Calculated properties

compound & case & functional & remark & result \\
\hline
SiBr3N(CH3)2(ads) → N(CH3)2(ads) + SiBr3(ads) on hexagonal MoSi2(10-11) (Si termination) & - & rev-vdW-DF2 & not checked against measurements; the surface itself rearranges & ΔE of reaction with adsorbates at infinite separation -0.70 eV \\
amorphous Ta2O5 film surface with an areal OH density of 4.7/nm² & reaction [C4H9S]* + HfCl4 → Cl* + [C4H9S]HfCl3* at a full inhibitor layer of butanethiol (bound by BuSH + OH* → C4H9S* + H2O; 3.1 per nm²), less one molecule per cell,, cell footprint 1.27 nm² & rev-vdW-DF2//r2SCAN+rVV10 & not checked against measurements; one patch of a glass that a learned potential made; the slab has a lower form & final-state energy with products adsorbed, relative to reactants at infinite separation -1.52 eV; reaction energy from the separated reactants to the separated products 0.41 eV \\
the reaction C2* → 2 C* on Al/Ir-terminated IrAl(110) & - & rev-vdW-DF2 & not checked against measurements & ΔE of reaction with adsorbates at infinite separation 1.36 eV \\
Cu (111), bare & reaction Hf(MeCp)2Me(OMe) → Hf(MeCp)2(OMe)* + Me* (Hf(MeCp)2Me(OMe) = methoxo(methyl)bis(methylcyclopentadienyl)hafnium) at a full inhibitor layer of aniline (bound by aniline → C6H6N* + ½ H2; 5.4 per nm²), less one molecule per cell,, cell footprint 1.48 nm² & rev-vdW-DF2//r2SCAN+rVV10 & not checked against measurements; a surface atom is drawn up, over an unknown barrier & final-state energy with products adsorbed, relative to reactants at infinite separation 1.43 eV \\
the reaction cyclo[C(CH2CH3)(SiI2)CHCHCHCH]* → cyclo[C(CH2CH3)(SiI)CHCHCHCH]* + I* on Ni-terminated δ-Ni2Si(100) (axes b < a < c) & - & r2SCAN+rVV10//rev-vdW-DF2 & not checked against measurements & ΔE of reaction with adsorbates at infinite separation -0.74 eV \\
the reaction Ta(NH)F2* → TaNF2* + H* on N-terminated ε-TaN(10-11) & - & rev-vdW-DF2 & this method puts whole depositions too far uphill & ΔE of reaction with adsorbates at infinite separation -0.87 eV \\
Al(N(CH3)2)(CH3)2* → Al(CH3)2* + N(CH3)2* on Al3Sc(111) (mixed Al/Sc termination) & - & rev-vdW-DF2 & this method puts whole depositions too far uphill & ΔE of reaction with adsorbates at infinite separation 0.20 eV \\
CH2CH_ads → C2H2_ads + H_ads on aluminum-terminated theta-phase CuAl2(001) & - & RPBE//rev-vdW-DF2 & not checked against measurements & ΔE of reaction with adsorbates at infinite separation 0.85 eV \\
clean (110) surface of RuO2 & etch step HF(g) → F (on 1 Ru) + H (on 1 O) (HF splitting its H-F bond, starting over Ru and O), simulation cell with a 1.18 nm² cross-section parallel to the surface & RPBE//r2SCAN+rVV10 & not checked against measurements; its electronic state is in doubt; r2SCAN+rVV10's magnetism here may be an artefact & energy of the product relative to the separated reactants -1.07 eV \\
reaction CHCHCHCHC* + O* → CCHCHCHC* + OH* on the Ru(10-11) surface & - & optB88-vdW//rev-vdW-DF2 & not checked against measurements & ΔE of reaction with adsorbates at infinite separation 0.25 eV \\
AlN(0001) slab in which three of every four top aluminum atoms carry NH2 and the fourth carries NH3 & reaction N-H* + Ru(acac)2(CO)2 → N-Ru(acac)(CO)2* + Hacac (Ru(acac)2(CO)2 = bis(acetylacetonato)dicarbonylruthenium), cell footprint 1.00 nm² & ωB97M-V//r2SCAN+rVV10 & not checked against measurements; the polar slab has an unscreened field & final-state energy with products adsorbed, relative to reactants at infinite separation 0.31 eV; reaction energy from the separated reactants to the separated products 1.02 eV; ΔE_rxn (separated reactants → separated products, surface annealed) -0.38 eV; E_des of the gaseous product 0.71 eV \\
amorphous SiO2 film surface with an areal OH density of 4.1/nm² & reaction O-[C3H9Si]* + HfCp(OMe)3 → O-Hf(C5H5)(OMe)2* + [C3H9Si]OMe (HfCp(OMe)3 = (cyclopentadienyl)trimethoxohafnium) at a full inhibitor layer of (dimethylamino)trimethylsilane (bound by SiMe3(NMe2) + H* → SiC3H9* + C2H7N; 2.8 per nm²), less one molecule per cell,, cell footprint 1.45 nm² & rev-vdW-DF2//r2SCAN+rVV10 & not checked against measurements; one patch of a glass that a learned potential made; the separated products may be too high; the slab has a lower form & reaction energy from the separated reactants to the separated products 0.00 eV \\
reaction CH2CC* + O* → CHCC* + OH* on the Ir(211) surface & - & rev-vdW-DF2 & not checked against measurements & ΔE of reaction with adsorbates at infinite separation 0.62 eV \\
Hf(CH3NCH2)(ads) → Hf(ads) + CH3NCH2(ads) on HfN(100) with mixed Hf/N termination & - & rev-vdW-DF2 & this method puts whole depositions too far uphill; the program warned about an electronic state & ΔE of reaction with adsorbates at infinite separation 1.23 eV \\
reaction AlH2(iPr-amd)* → AlH(iPr-amd)* + H* on Co(0001) & iPr-amd: N,N'-diisopropylacetamidinate & optB88-vdW//rev-vdW-DF2 & this method puts whole depositions too far uphill & ΔE of reaction with adsorbates at infinite separation 0.17 eV \\
reaction Ni(Me-amd)* + O* → Ni* + CH3NC(CH3)(O)NCH3* on Ni(111) & Me-amd: N,N'-dimethylacetamidinate & optB88-vdW//rev-vdW-DF2 & this method puts whole depositions too far uphill & ΔE of reaction with adsorbates at infinite separation 1.53 eV \\